DFT results

compound  space group  case  theory  remark  work function [eV]
Be2Ru(10-10)  P6_3/mmc  7.5 Å slab  r²SCAN  -  4.58
Ag5Cu2(101)  I4/mmm  11.3 Å slab  r²SCAN  -  4.25
IrMgPtTi(100)  I-4m2  4.1 Å slab  rMS-RPBEl  doubtful  4.08
CSc3(11-20)  R-3m  4.9 Å slab  r2SCAN+rVV10  -  3.23
BaZrP2  R-3m  (11-20) surface, 9.8 Å film  optB86b-vdW  -  3.53
Bi5InMg6(010)  P-1  6.5 Å slab  HSE06  -  4.07
Au5Cu4Ge(101)  P4/mmm  6.1 Å slab  vdW-DF  -  4.44
Ba2Au2Sn  Immm  (100) surface, 7.1 Å film  r²SCAN  -  2.68